Q: What does derived from HSE06, and from the study of doping limits (r2SCAN, against HSE06's band edges) give for AgGaTeS (Cc)?
A: The doping-limit window width is 1.18 eV.

Q: What does derived from HSE06, and from the study of doping limits (r2SCAN+rVV10, against HSE06's band edges) give for In4Sb3P (Pmm2)?
A: The doping-limit window width is 1.67 eV.

Task: estimate the derived from HSE06, and from the study of doping limits (r2SCAN, against HSE06's band edges) result for Ca4TiN4 (P-1).
Answer: doping-limit window width 2.75 eV

Task: estimate the derived from HSE06, and from the study of doping limits (r2SCAN, against HSE06's band edges) result for In2Ga4O9 (P-3c1).
Answer: doping-limit window width 3.29 eV

Q: What does derived from HSE06, and from the study of doping limits (r2SCAN, against HSE06's band edges) give for CuPS (Pnma)?
A: The doping-limit window width is 2.33 eV.

Task: estimate the derived from HSE06, and from the study of doping limits (r2SCAN, against HSE06's band edges) result for Nd4N2S3 (C2/m).
Answer: doping-limit window width 2.23 eV

Q: What does derived from HSE06, and from the study of doping limits (r2SCAN+rVV10, against HSE06's band edges) give for SD-Li2PO2N?
A: The doping-limit window width is 3.31 eV.

Q: What does derived from HSE06, and from the study of doping limits (r2SCAN, against HSE06's band edges) give for In2AlN3 (Cmc21)?
A: The doping-limit window width is 3.66 eV.

Q: What does derived from HSE06, and from the study of doping limits (r2SCAN+rVV10, against HSE06's band edges) give for defect chalcopyrite zinc aluminum telluride?
A: The doping-limit window width is 1.39 eV.

Q: What does derived from HSE06, and from the study of doping limits (r2SCAN, against HSE06's band edges) give for anatase (titanium(IV) oxide)?
A: The doping-limit window width is 2.91 eV.

Q: What does derived from HSE06, and from the study of doping limits (r2SCAN, against HSE06's band edges) give for AgCd2AlSe4 (I-42m)?
A: The doping-limit window width is 1.06 eV.

Q: What does derived from HSE06, and from the study of doping limits (r2SCAN, against HSE06's band edges) give for Ag2Ga2TeS3 (C2)?
A: The doping-limit window width is 1.16 eV.

Task: estimate the derived from HSE06, and from the study of doping limits (r2SCAN, against HSE06's band edges) result for MgAl2GeN4 (Pmn21).
Answer: doping-limit window width 1.09 eV

Q: What does derived from HSE06, and from the study of doping limits (r2SCAN, against HSE06's band edges) give for Ba5OS4 (I4)?
A: The doping-limit window width is 2.94 eV.

Q: What does derived from HSE06, and from the study of doping limits (r2SCAN+rVV10, against HSE06's band edges) give for Cd2ZnSe3 (Cc)?
A: The doping-limit window width is 2.63 eV.

Task: estimate the derived from HSE06, and from the study of doping limits (r2SCAN, against HSE06's band edges) result for GaAlP2 (P-4m2).
Answer: doping-limit window width 3.04 eV